DFT results

| Crystal | Space group | Theory | Result |
|---|---|---|---|
| Pd₉Cu₃B₅ | P-62m, #189 | r2SCAN | calculated band-gap energy 0.00 eV |
| TaNi₁₄Zn | P4/mmm, #123 | r2SCAN | on-site magnetic moment m_Ta -0.11 μ_B |
| L12 LaPd₃ | Pm-3m, #221 | r2SCAN | mean interband ε″ (800–2500 nm) 0.05 |
| Y₂ScAl₃ | P4/mmm, #123 | r2SCAN | NN Sc–Al separation 2.93 Å; NN Y–Al separation 3.11 Å |
| Mg₆Ga₂Al | C2/m, #12 | r2SCAN | absorption cross section per particle volume (C_abs/V) for a small sphere immersed in water, 400 to 700 nm 5.6 μm²/μm³; absorption cross section per particle volume (C_abs/V) for a small sphere immersed in water, 700 to 1350 nm 1.6 μm²/μm³ |
| perovskite-type LuRh₃B | - | r2SCAN | per-atom electron population of the occupied B(2p) states 2.4; EF-referenced center of mass of the occupied B 2p partial DOS -4.48 eV |
| Ni₃TiTe₄ | P-43m, #215 | r2SCAN | real relative permittivity (n² − k²) at 633 nm 2.4; optical dielectric constant (imaginary part, 633 nm) 8.3 |
| AgGa2O2(PO4) | C2/c | r²SCAN shifted to the HSE06 gap | long-wavelength limit of the optical refractive index n∞ 1.73; ε∞ 2.98; real part of the complex refractive index at 589 nm 1.75; long-wavelength birefringence 0.016; double refraction for 589 nm light 0.016; Abbe number 53 |
| Sr₂ZnGe₂Si | P6₃/mmc, #194 | r2SCAN | electric field gradient Vzz at Sr 0.77 ×10²¹ V/m²; electric field gradient asymmetry η at the strontium nucleus 0.00; magnitude of the Sr quadrupole coupling constant 5.72 MHz; maximum strontium nuclear quadrupole resonance (NQR) frequency 0.953 MHz; electric field gradient Vzz at Zn 12.4 ×10²¹ V/m²; electric field gradient asymmetry η at the zinc nucleus 0.00 |
| Ba₄SrHf₅O₁₅ | R-3m, #166 | r2SCAN | elastic stiffness constant C11 312 GPa; elastic stiffness constant C12 96.4 GPa; elastic stiffness constant C13 107 GPa; elastic stiffness constant C33 300 GPa; elastic stiffness constant C44 118 GPa; elastic stiffness constant C14 -16.2 GPa |
| Hf2Zr3Ni2 | C2/m | r2SCAN | formation energy from the elements -0.24 eV/atom |
| ScNb3S6 | P6322 | r2SCAN | average Bader charge of Sc 1.83 e; average Bader charge of Nb 1.52 e; average Bader charge of S -1.07 e |
| PdCu | R-3m, #166 | r2SCAN | interband imaginary permittivity ε″ at 3 eV 9.7; interband imaginary permittivity ε″ at 5 eV 5.2 |
| MoPd₁₂Ga₃ | P4/mmm, #123 | r2SCAN | ⟨μ_spin(Mo)⟩ including induced moments 0.54 μ_B |
| Mg₈CuIn₂ | Immm, #71 | r2SCAN | per-atom electron population of the occupied Cu(3d) states 9.9; EF-referenced center of mass of the occupied Cu 3d partial DOS -3.36 eV; per-atom electron population of the occupied In(5s) states 1.7; EF-referenced center of mass of the occupied In 5s partial DOS -5.85 eV; per-atom electron population of the occupied In(5p) states 3.9; EF-referenced center of mass of the occupied In 5p partial DOS -2.51 eV |
| La₂CoSn₂ | C2/m, #12 | r2SCAN | DOS at EF with SOC 0.32 per eV per atom |